DFT results

formula	space group	system	theory	remark	result
post-abstraction complex for PtF$_6$ + SiH$_3$ → PtF$_5$ + SiH$_3$F (gas phase)	-	calculated as a doublet	ωB97X-D3(BJ)	-	Pt-F internuclear distance for the bond broken in going from reactants to products 2.10 Å; Mayer bond order of the Pt–F bond broken in the reaction 0.28; r_Si–F (bond formed during the reaction) 1.69 Å; MBO(Si–F) for the bond formed during the reaction 0.76
amorphous In-Ga-Zn oxide (In:Ga:Zn = 2:1:3)	-	O atom (bonded to 2 In and 2 Zn; 3.90 Å from the defect) at interstitial H (charge -1; as H on metal; nearest metals In at 1.8 Å, In at 2.5 Å, In at 2.9 Å, In at 3.2 Å and Zn at 3.3 Å)	r2SCAN	not checked against measurements; a learned potential made the glass; usually not the lowest form at this charge; without the cell's charged background, about 0.2 eV higher per unit of positive charge; with the core hole its sign may differ	initial-state chemical shift of the O 1s binding energy from its mean in the defect-free film -0.24 eV; initial-state O 1s core-level shift (CLS) from the same atom's binding energy in the pristine structure 0.05 eV
second activated complex in the rupture of the Si–N bond of Si(NHSiH$_3$)$_3$–NH$_2$ (a cluster mimicking silicon nitride) by H$_2$F$_3$⁻ in aqueous medium	-	3 further explicit waters, etchant at 1 mol/L, associative path; at this point: Si-N breaks and H transfer	ωB97M-V/SMD//B3LYP-D4	-	Si–N(leaving group) Wiberg bond index 0.13; net atomic charge of the silicon centre from intrinsic atomic orbitals 1.80 e; intrinsic atomic orbital (IAO) charge of the departing nitrogen -0.84 e
isolated slab of 12 cation layers cleaved from bulk α-Al$_2$O$_3$ (corundum, R-3c) along the (10-10) plane	-	orientation given for a 4.8 × 4.8 × 13.0 Å bulk cell, each surface carrying 6 adsorbed H$_2$O per 62 Å²	LDA on r2SCAN+rVV10 geometries	the same calculation in r2SCAN+rVV10 missed its lab check	surface energy σ (mean of both faces, relative to the crystal and free H2O at 0 K) -0.82 J/m^2; ΔE per adsorbed H$_2$O with respect to the clean film (negative when adsorption is favored) -2.188 eV
clean platinum (111) surface	-	reaction MoF6 → MoF5* + F*, 1.07 nm² supercell, gas pressure 10 Pa	transition-state theory on optB88-vdW//r2SCAN+rVV10	r2SCAN+rVV10 missed its lab check on sticking probabilities; a higher saddle may lie on the way; a structure isn't fully relaxed; its electronic state is in doubt	Arrhenius parameter E$_a$ for the rate constant from the adsorbed state at 250 °C 1.03 eV; log k (base 10, k in s⁻¹) for the surface reaction from the adsorbed state at 250 °C 2.8; log10 of the site-normalised forward rate (s⁻¹) at 250 °C, reverse step neglected -3.8
CHCHCHCHC adsorbed on Ru(10-11)	-	-	optB88-vdW//rev-vdW-DF2	the same calculation in rev-vdW-DF2 missed its lab check	formation energy referenced to gas-phase CH$_4$ and H$_2$ 3.45 eV
aluminium nitride (AlN)	-	indium replacing aluminum (InAl), neutral charge state, defect density 1×10²⁰ cm⁻³	PBEsol (partly with r2SCAN force constants) + T-matrix and Boltzmann transport	the same calculation in r2SCAN missed its lab check	lattice thermal conductivity perpendicular to the c axis at 300 K 127 W/(m·K); c-axis lattice thermal conductivity κ$_L$ at 300 K 129 W/(m·K)
Cl atom transfer from adsorbed SiCl$_2$I$_2$ to the Si-terminated TaSi$_2$(10-12) surface, leaving SiClI$_2$*	-	-	harmonic transition-state theory on rev-vdW-DF2	this method missed its lab check on barriers	lg(k$_{fwd}$/s⁻¹) at 200 °C 8.5; lg(k$_{fwd}$/s⁻¹) at 300 °C 9.2; lg(k$_{fwd}$/s⁻¹) at 400 °C 9.6; 300 °C reverse rate constant per site at unit coverages, log10(k/s⁻¹) -3.0; log10 γ at 300 °C, γ = reaction probability per gas-surface collision -3.1
oxygen interstitial in a-Ga$_2$O$_3$	-	E$_F$ = E$_c$, μ = ½E(O$_2$), O_a–O_b peroxo species when q = 0, r(O_a–Ga) = 1.97, 1.98 Å, r(O_b–Ga) = 1.94, 1.95 Å	HSE06	a learned potential made the glass; not checked against measurements, and a related check on crystals missed; a single hole may be bound too weakly; one site in one model	formation energy of the defect in the -1 charge state -0.32 eV
ZnHf$_2$	I4/mmm, #139	-	RPBE//rev-vdW-DF2	not checked against measurements	harmonic ΔG of formation at 200 °C -0.162 eV/atom; harmonic ΔG of formation at 300 °C -0.160 eV/atom; harmonic ΔG of formation at 400 °C -0.158 eV/atom
amorphous In-Ga-Zn-O (In:Ga:Zn = 1:1:4)	-	O atom (bonded to 2 In and 2 Zn; 3.34 Å from the defect) at an O vacancy (charge 0; the missing O was bonded to 2 In and 2 Zn; nearest metals In at 1.8 Å, In at 2.2 Å, Zn at 2.4 Å, Zn at 3.0 Å and Zn at 3.4 Å)	HSE06 on r2SCAN geometries	such values missed their lab check; a learned potential made the glass; it may ionize in a larger cell	¹⁷O QCC (C_Q) -2.09 MHz
In-Ga-O in the amorphous phase (In:Ga at. ratio 3:1)	-	In atom (bonded to 5 O and 1 H; to 6 O without the defect; 2.16 Å from the defect) at an O vacancy holding one H (charge +1; as H on metal; the missing O was bonded to 4 In; nearest metals In at 2.0 Å, In at 2.4 Å, In at 2.5 Å, In at 2.6 Å and In at 3.2 Å)	HSE06 on r2SCAN geometries	such values missed their lab check, which had only other elements; a learned potential made the glass	indium-115 quadrupolar coupling C_Q 180 MHz